Simulation summary

Q: What does harmonic transition-state theory on r2SCAN+rVV10//rev-vdW-DF2 give for the reaction Ru(CO)2* → Ru(CO)* + CO* on Ru(0001) (remark: the same calculation in rev-vdW-DF2 missed its lab check on barriers; a ligand is bound by another atom than usual)?
A: The log10(kf/s⁻¹) at 200 °C is 8.0, the log10(kf/s⁻¹) at 300 °C is 9.0 and the log10(kf/s⁻¹) at 400 °C is 9.7.

Task: estimate the harmonic transition-state theory on optB88-vdW//rev-vdW-DF2 result for the surface reaction CCHCO_ads → CHC_ads + CO_ads over Ir(100) (remark: the same calculation in rev-vdW-DF2 missed its lab check on barriers).
Answer: log10(kf/s⁻¹) at 200 °C 10.7, log10(kf/s⁻¹) at 300 °C 11.1, log10(kf/s⁻¹) at 400 °C 11.4 and log10 of the reverse rate coefficient in s⁻¹ per surface site at 300 °C, for unit coverages of the reacting species -1.1